Simulation summary

formula, space group, case, method, remark, result
CaSc2TiO6, R3, "N on O's site, site 9b at 0.02 0.33 0.12", DD-RSH-CAM, -, trap level E_t − E_v (3+/2+) 2.59 eV; trap depth E_c − E_t (3+/2+) 4.06 eV; trap level E_t − E_v (0/1−) 3.00 eV; trap depth E_c − E_t (0/1−) 3.64 eV
As2K3LaO8(10-1) slab, No. 4, "terminated by O over KO2, from the bulk band edges", HSE06, -, electron affinity (EA) 0.9 eV
PtO2N2, R-3m, F on O's site, r²SCAN+rVV10 with HSE06 band edges, -, trap level E_t − E_v (1+/0) 1.41 eV; trap depth E_c − E_t (1+/0) 1.94 eV; trap level E_t − E_v (0/1−) 2.61 eV; trap depth E_c − E_t (0/1−) 0.74 eV
benitoite-type BaO9Si4, -, "N-on-O substitution, 6k site at (0.4, 0.26, 0.25)", HSE06, -, trap level E_t − E_v (1+/0) 0.46 eV; trap depth E_c − E_t (1+/0) 5.72 eV; trap level E_t − E_v (0/1−) 1.99 eV; trap depth E_c − E_t (0/1−) 4.19 eV
fcc Ir, Fm-3m, dilute V solute, r²SCAN, it replaces Ir, solution energy referenced to the solute's elemental chemical potential -2.07 eV; dissolution enthalpy under solute-saturated conditions 0.14 eV; ΔV on adding the solute -1.5 Å³ per solute atom
Si3V5(101) slab, No. 140, terminated by V over Si, r²SCAN, -, γ_surf 2.5 J/m²
eta-Al2NiOTi3(100) slab, -, terminated by 4 Ti over Ti, r²SCAN, -, work function 3.7 eV
PtF4, Fdd2, "S on F's site, site 16b at 0.12 0.09 0.26, in the growth that favours it most", r²SCAN with HSE06 band edges, -, ΔH_f (E_F = E_VBM + E_g/2) 2.65 eV
C12H10MgO5S(11-1) slab, No. 15, "terminated by H (out of CH3) over H, half a plane of H, C, O, CO, CH2 (out of CH3) and MgH3", r²SCAN+rVV10, -, E − E_VBM of occupied surface states 0.17 eV; directionally averaged tensile surface stress 0.2 N/m
t-O2Zr, -, Cu in an interstitial position, HSE06, further charges may be stable, full width at half maximum of the emission band at 300 K for electron capture at charge +2 0.79 eV
GaSb, -, "Cr migration by the interstitial mechanism, zinc-blende, charge +1, unpaired electrons: 5", RPA+ on r²SCAN's orbitals, -, 3D migration barrier 0.35 eV
CaCu5-type Ni5Y(0001) slab, -, terminated by 3 Ni over YNi2, r²SCAN, -, work function 4.7 eV
ordered CdTe0.75Se0.25, No. 25, "Te-site vacancy, multiplicity 1, Wyckoff letter c, fractional position 0.5, 0, 0.26", r²SCAN+rVV10 with HSE06 band edges, further charges may be stable, trap level E_t − E_v (2+/0) 0.76 eV; trap depth E_c − E_t (2+/0) 0.63 eV
AlCu2InSSe3(010) slab, No. 1, "terminated by Se over In, from the bulk band edges", r²SCAN, -, electron affinity (EA) 4.4 eV
ordered In0.5Al0.5N, No. 26, "C-on-N substitution, 2a position, fractional coordinates 0, 0.19, 0.59, equilibrated with the crystal's decomposition phases", r²SCAN with HSE06 band edges, -, formation energy in the +1 charge state with the Fermi level at the valence band maximum 3.79 eV; formation energy in the 0 charge state with the Fermi level at the valence band maximum 3.73 eV; formation energy in the -1 charge state with the Fermi level at the valence band maximum 4.95 eV
Ba4SSe2Te(013) slab, No. 74, "terminated by half a plane of Ba over Te2SeS, from the bulk band edges", HSE06, -, VBM depth below vacuum 4.3 eV